gas-phase reaction ZnCl(NEtMe) → ZnCl(NHMe) + C2H4 by ωB97M(2)//PBE0-D3(BJ) (remark: not checked against measurements) -> molar enthalpy of reaction, Δ_rH_m, at 298 K 86.9 kJ mol⁻¹
bis(N,N'-diisopropylacetamidinato)magnesium adsorbed on α-cristobalite SiO2(101) with 4.9 single silanols per nm², coverage 0.61 per nm², intact by HSE06-D3//r2SCAN+rVV10 (remark: the same calculation in r2SCAN+rVV10 missed its lab check; at best metastable, as a reacted form is lower in r2SCAN+rVV10) -> E_ads (negative for stable adsorption) -1.57 eV
Co native oxide surface model: wurtzite CoO(0001), 5.7 OH/nm², all bridging, reaction O-H* + HfCl4 → O-HfCl3* + HCl at a full inhibitor layer of acetylacetone (enol) (bound by Hacac + OH* → C5H7O2* + H2O; 2.8 per nm²), 1.40 nm² cell by r2SCAN+rVV10 (remark: not checked against measurements; from a constrained structure, not a true saddle; the products lie above the transition state) -> ΔE‡ relative to the separated reactants -1.47 eV, ΔE_TS, inhibited minus uninhibited surface, each at its best site 1.04 eV
gas-phase reaction Be(NEtMe)2 → BeH(NEtMe) + MeN=CHMe by ωB97M-V//PBE0-D3(BJ) (remark: not checked against measurements; the saddle lies below the separated products) -> one-step activation enthalpy at 298 K 156.4 kJ mol⁻¹, ΔG^‡ for one step at 298 K, 1 bar 158 kJ mol⁻¹, ΔG^‡ for one step at 500 K, 1 bar 158 kJ mol⁻¹, ΔG^‡ for one step at 700 K, 1 bar 159 kJ mol⁻¹
gaseous EtCOMe, name: 2-butanone by ωB97X-D3(BJ) -> minimum Hirshfeld charge on a single CH3 group 0.02 e, most positive Hirshfeld fragment charge of any CH3 unit 0.06 e, total Hirshfeld charge of the CH2 moiety 0.03 e, Hirshfeld net atomic charge of the C with no bonded H neighbors 0.15 e, O Hirshfeld charge -0.26 e
rutile TiO2 with 1 Al for Ti and 1 interstitial H in 8 formula units, lowest arrangement found, (110) film clamped to the lattice of SnO2, space group P1 by r2SCAN+rVV10 (remark: not checked against measurements) -> energy of the strained cell relative to the stress-free cell 286.2 meV per formula unit, mean in-plane stress σ_∥ (tension positive) 17.1 GPa, strain applied to the film plane via the basal-plane lattice parameter (tension positive) 3.68 %, in-plane misfit strain from the c lattice constant (tensile positive) 8.79 %
Cu2O(100) with 5.6 bridging OH per 100 Å² (model for the native oxide on copper), reaction O-[C6H11]* + HfCl4 → O-HfCl3* + [C6H11]Cl at a full inhibitor layer of 3-hexyne (bound by hexyne + H* → C6H11*; 2.8 per nm²), 1.43 nm² cell, gas at 10 Pa by transition-state theory on r2SCAN+rVV10 (remark: not checked against measurements; a higher saddle may lie on the way; an unconfirmed saddle; with estimated vibrations) -> log10 of the frequency factor for reaction of the adsorbed molecule in s⁻¹ at 250 °C 13.1
SiClF3(ads) → SiF3(ads) + Cl(ads) on NiSi(111) with mixed Ni/Si termination by r2SCAN+rVV10//rev-vdW-DF2 (remark: the same calculation in rev-vdW-DF2 missed its lab check) -> activation energy from the adsorbed reactant 0.54 eV, transition-state energy relative to the gas-phase reactant 0.22 eV
transition state of the gas-phase ligand exchange TiCl4 + SiH3N(CH3)2 → Ti(N(CH3)2)Cl3 + SiH3Cl, singlet path by ωB97X-D3(BJ) -> absolute frequency of the imaginary mode 134 cm-1, overall charge on the first reactant's atoms by Hirshfeld (stockholder) partitioning -0.07 e
hydrogenated amorphous SiC with 42 atomic percent hydrogen (simulated as Si40C44H60), reaction Si-H + HF → Si-F + H2 of one molecule with one Si-H bond, at one 1.49 Å bond picked for a low transition state, with the attacked Si bonded to H at 1.49, C at 1.85, C at 1.93 and C at 1.97 Å, and the leaving H to 1 Si by r2SCAN on r2SCAN+rVV10 geometries (remark: the same calculation in r2SCAN+rVV10 missed its lab check on reaction energies; the glass is a bond-switching model) -> energy change on reaction (starting from the free gas and the empty glass, by-product lost to the gas phase, negative if energetically favoured) -1.38 eV
atomic S adsorbed on Si0.5Ge0.5(100)-(2×1), with one H on each dimer atom, coverage 0.82 per nm² by r2SCAN+rVV10 (remark: one random arrangement of the alloy; a bond of the surface opens) -> total Bader charge summed over the adsorbate atoms, net of nuclear charge -1.09 e, E_vac(after adsorption) − E_vac(before adsorption) 0.19 eV, size of the Hirshfeld-partitioned spin moment on the adsorbed species 0.00 μB
adsorbed BF3 on Si(111):CH3 with every surface Si site bearing one CH3, coverage 0.87 per nm², intact by HSE06-D3//r2SCAN+rVV10 (remark: not checked against measurements; at best metastable, as a reacted form is lower in r2SCAN+rVV10) -> E_ads (negative for stable adsorption) -0.16 eV
CO2/a-Al2O3 (7.2 F nm⁻²), coverage 0.90 per nm², intact by r2SCAN+rVV10 (remark: one small patch, and a learned potential made the glass; the surface is metastable, as it has a lower form) -> total Bader charge summed over the adsorbate atoms, net of nuclear charge 0.01 e, E_vac(after adsorption) − E_vac(before adsorption) -0.58 eV
the gas-phase dissociative ionization e⁻ + LaCl2(OMe) → LaCl2 + OCH3⁺ (rearranged) + 2 e⁻ by PBE0-D3(BJ)//ωB97X-D3(BJ) (remark: not checked against measurements) -> thermochemical threshold E_th(0 K) 12.14 eV
monoclinic IGZO (InGaZnO4) (P2/m, no. 10), tin incorporated on the indium sublattice adjacent to a vacant gallium site (SnIn–VGa), Ga and Zn ordered in rows, charge -1, spin 1/2, on the In site with 6 O at a mean 2.19 Å, about C1 symmetry, nucleus: Zn with 4 O at 1.94 to 2.00 Å, 1.97 Å from the atom with the most spin by hybrid DFT (HSE06) -> N↑ − N↓ in the atom's Voronoi cell 0.007 electrons, s-orbital spin population in the atom's PAW sphere -0.004 electrons, atomic p spin population ρ_p (PAW sphere) -0.006 electrons, d contribution to the site's PAW-sphere spin magnetisation 0.016 electrons
Si–C bond cleavage in the SiC or SiCO cluster model Si(OH)F2-CH2SiH3 by HF2⁻ in aqueous solution, 3 further explicit waters, etchant at 1 mol/L, associative path by DLPNO-CCSD(T)/CBS//B3LYP-D4 plus ωB97M-V/SMD solvation (remark: this method missed its lab check) -> G_rel of the 3rd intermediate (adduct, T = 25 °C, zero at isolated reactants) 10.3 kJ mol⁻¹, Gibbs energy of the fourth transition state relative to the separated reactants (Si-C breaks and H transfer, 25 °C) 113.4 kJ/mol, relative free energy of the product complex (PC) at 25 °C, with the sum of the isolated reactants set to zero -103.4 kJ mol⁻¹